Computed values

- CaNiSi2O6 [C2/c], at 300 K: r2SCAN+U κ_lat 7.8 W/(m K), isotope-pure lattice thermal conductivity (LTC) 7.8 W/(m K), κL at 100 nm grain size 5.6 W/(m K), thermal diffusivity α (lattice only) 3.0 mm²/s, heat capacity at constant volume (Cv) 2.55 MJ/(m³ K), heat-capacity-weighted anharmonic linewidth (% of frequency) 1.3
- ScGeTaO6 [P42nm], at 600 K: DFT (r2SCAN) κ_lat 5.2 W/(m K), isotope-pure lattice thermal conductivity (LTC) 5.2 W/(m K), κL at 100 nm grain size 4.0 W/(m K), thermal diffusivity α (lattice only) 1.5 mm²/s, heat capacity at constant volume (Cv) 3.46 MJ/(m³ K), heat-capacity-weighted anharmonic linewidth (% of frequency) 4.0
- Ca3GaP3 [Cmce], at 600 K: DFT (r2SCAN) κ_lat 1.6 W/(m K), isotope-pure lattice thermal conductivity (LTC) 1.6 W/(m K), κL at 100 nm grain size 1.2 W/(m K), thermal diffusivity α (lattice only) 0.90 mm²/s, heat capacity at constant volume (Cv) 1.74 MJ/(m³ K), heat-capacity-weighted anharmonic linewidth (% of frequency) 4.7
- MgP [P42/mnm], at 600 K: DFT (r2SCAN) lattice thermal conductivity (κl) along [100] 5.6 W/(m K), b-direction phonon thermal conductivity kph 5.6 W/(m K), κL along c 6.8 W/(m K)